* AlMgNi2 (1 1 0) surface in Fm-3m, film thickness 4.1 Å: LDA electron work function 3.7 eV
* HfO8Ti2V in Cm: r2SCAN+D3(BJ) maximum local spin moment 0.791 μ_B
* IrSbAs in P21/c: r²SCAN calculated band-gap energy 1.0 eV; vs measured: IrSbAs (phase not stated): band gap 0.4 eV (ceramic, approximate thermal gap, sintered sample, data up to 800 K, resistivity versus temperature)
* Pt2In3Ga in Pn-3m: PET-OMat-S (machine-learned potential) volume 22 Å^3/atom
* In4LiMgSr6 in C2/m: MVS calculated band-gap energy 0.0 eV
* Ti3MnRh2 in P4/mmm, neutral Ti-on-Mn antisite, 24-atom cell: r²SCAN mean outward displacement of first-shell atoms from the defect site 0.055 angstrom, largest atomic shift in the host crystal 0.055 angstrom
* Cd4Se5Sn in C2/m, neutral selenium-site vacancy (V_Se) (site 3 of 3), periodic cell with 30 atoms: HSE06 electronic DOS in a window of about ±0.4 eV centered on the Fermi energy 0.144 states/eV per atom
* CsCl-type cobalt monosilicide in Pm-3m, gold substituting for cobalt (Au_Co), Au doping level: 12.5%: PBEsol electronic DOS in a window of about ±0.4 eV centered on the Fermi energy 0.823 states/eV per atom, spin polarization ratio near the Fermi energy -12.04 %, net spin magnetic moment per cell 1.136 μ_B, maximum local spin moment 0.192 μ_B
* Ba3SnS4 in Pmm2, neutral S vacancy (next to 6 Ba), 32-atom cell, from the pure elements: r2SCAN+D3(BJ)-ATM (remark: doubtful: it includes the strain energy of another functional's geometry) ΔE_f 4.9 eV
* Al5As4Ga3P4 in P1: PET-OMat-S (machine-learned potential) bulk modulus B 80 GPa
* Nb4Sn3 in I4/mmm, neutral tin-on-niobium antisite (Sn_Nb) (14-fold site), periodic cell with 35 atoms: HSE06 electronic DOS in a window of about ±0.4 eV centered on the Fermi energy 0.387 states/eV per atom
* Ag2Al3CuW2 in P4mm, neutral copper-on-tungsten antisite (Cu_W) (next to 4 Ag and 8 Al), periodic cell with 32 atoms: HSE06 electronic DOS in a window of about ±0.4 eV centered on the Fermi energy 0.380 states/eV per atom